Crystal & Symmetry & Case & Method & Remark & Calculated band gap [eV] \\
\hline
ZrSi5C4Ge2 & No. 156 & - & hybrid DFT (HSE06) & - & 0.0 \\
Zr2Cd3Cs2S8 & No. 2 & - & MGGAC & - & 3.2 \\
Ni2Al3 & No. 71 & +2% isotropic strain within the (100) plane & hybrid DFT (HSE06) & doubtful: it relaxed to a cell whose proportions differ from the given one's by over 8% & 0.0 \\
ScRhPt2 & P4/mmm & +1% uniaxial strain along [100] & HISS & - & 0.0 \\